Calculated properties

crystal & space group & system & functional & remark & magnetic moment per atom [Bohr magnetons per atom] \\
\hline
Al$_5$GaMn$_2$ & Pbam & - & PBEsol & not the ground state & 0.00 \\
Zn2VSe4 & I-4 & +2.4% biaxial strain in the (001) plane & WC & - & 0.14 \\
WCoSr$_{2}$O$_{6}$ & Fm$\bar{3}$m, No. 225 & on the lattice of Ba2CoWO6 & r²SCAN & - & 0.30 \\
CrCo3Sb4 & P-3m1 & spins parallel & LDA & - & 0.38 \\